Computed values

Crystal; Symmetry; Case; Theory; Remark; Result
In5NAs3Sb(11-20) surface; R3m; 8.4 Å thick layer; SG4; -; IP 4.78 eV
Sr2NiGe; R3m; Si substituting for Ge, 1 in 7; BLYP; -; mean density of states in a window of roughly ±0.4 eV centred on E_F 0.790 states/eV per atom
Sr2CoMoO6; I4/m; La substituting for Sr, 1 in 6; PBEsol; not the ground state; energy of substitution -1.39 eV
FeCoNi; P4/mmm; -; r²SCAN; -; "lattice constant a 2.466 Å; cell parameter along the c axis 10.90 Å; mass density 8.692 g cm⁻³; average nearest-neighbor distance 2.466 Å; shortest interatomic distance 2.466 Å"
K2Pd3Te4(001) surface; Fmmm; 13.5 Å thick layer; revTPSS; -; IP 3.54 eV
FeRh2In(110) surface; Fm-3m; 6.5 Å thick layer; r2SCAN+rVV10; -; computed band gap 0.00 eV
FeNiGe; P63/mmc; -; PBEsol; not the ground state; volume 11.7 Å³ per atom
La2CuPd5Ni4; Cmmm; -; r²SCAN; -; formation enthalpy -0.41 eV/atom
MoTlOI4; C2; 2D sheet, N = 3 layers; r2SCAN+rVV10; not the ground state; cleavage energy 0.28 J/m2
LaNi2In; Pmma; Ag dopant on an In site (Ag_In), substituted fraction x = 1/8; BEEF-vdW; -; mean density of states in a window of roughly ±0.4 eV centred on E_F 0.694 states/eV per atom
Rh4CoNi5(100) surface; C2/m; 19.1 Å thick layer; PBEsol; -; surface energy γ 2.67 J/m2
Y6RhIn2; P-62m; neutral vacancy on the Y sublattice (V_Y) (13-fold site), cell size N_atoms = 27; r²SCAN; -; mean density of states in a window of roughly ±0.4 eV centred on E_F 1.160 states/eV per atom